| formula | space group | case | functional | result |
|---|---|---|---|---|
| indium monofluoride | - | sheet | HSEsol | conduction band minimum below the vacuum level 2.8 eV |
| silicon monotelluride | P6<sub>3</sub>mc, hexagonal | - | vdW-DF | atomic volume 36 Å³/atom |
| Pb<sub>3</sub>GeS<sub>4</sub> | Pmn2<sub>1</sub>, orthorhombic | - | PET-MAD-S 1.6 (machine-learned potential) | atomic volume 26 Å³/atom |
| CdZn3SSe3 | Cm | - | r2SCAN | conduction-band effective mass 0.13 m₀ |
| ruthenium tetraphosphide | C222<sub>1</sub>, orthorhombic | lattice parameters set to FeP<sub>4</sub> values | TASK | conduction-band effective mass 0.33 m₀ |
| Cs<sub>2</sub>TaBr<sub>6</sub> | P-3m1, trigonal | - | r2SCAN | unit cell dimension a 7.580 Å; unit-cell edge length c 6.364 Å; ρ<sub>calc</sub> 4.856 g/cm³; mean nearest-neighbor separation 2.842 Å |
| ordered Ga<sub>0.25</sub>Al<sub>0.75</sub>P<sub>0.5</sub>Sb<sub>0.5</sub> | Cm, monoclinic | (001) biaxial strain, ε = +1% | PET-OMat-S (machine-learned potential) | strain energy 1.737 meV per atom; direction-averaged in-plane stress σ<sub>ip</sub> (positive for tension) 1.071 GPa |
| ordered TaW<sub>0.5</sub>Mo<sub>0.5</sub>Co<sub>4</sub> | P3m1, trigonal | - | r2SCAN | unit cell dimension a 4.737 Å; unit-cell edge length c 7.756 Å; ρ<sub>calc</sub> 12.26 g/cm³; mean nearest-neighbor separation 2.464 Å |
| Ni<sub>9</sub>GaGe<sub>2</sub> | P4/mmm, tetragonal | - | PBEsol | average DOS within approximately ±0.4 eV of the Fermi level 0.907 states/eV per atom; spin polarisation near the Fermi level -5.84 %; maximum spin magnetic moment on a single atom 0.081 Bohr magnetons |
| Rb<sub>2</sub>LaInO<sub>4</sub> | P2/m, monoclinic | - | PBEsol | hole effective mass m<sub>h</sub>* harmonically averaged over directions 1.417 m₀; G<sub>H</sub> 37.75 GPa; isotropic Young's modulus in the Voigt–Reuss–Hill (VRH) scheme 97.76 GPa; VRH Poisson's ratio 0.295; longitudinal wave velocity of the polycrystalline aggregate 4.710 km/s |
| LuPt<sub>2</sub>Ni | P4/mmm, tetragonal | - | PBEsol | longitudinal wave velocity of the polycrystalline aggregate 4.277 km/s; transverse elastic wave velocity in the polycrystal 2.284 km/s; Debye temperature from elastic constants 305.3 K |
| ordered In<sub>0.75</sub>Ga<sub>0.25</sub>As<sub>0.5</sub>Sb<sub>0.5</sub> | Pmm2, orthorhombic | (001) biaxial strain, ε = -1.5% | GAM | strain energy 3.084 meV per atom; direction-averaged in-plane stress σ<sub>ip</sub> (positive for tension) -0.974 GPa |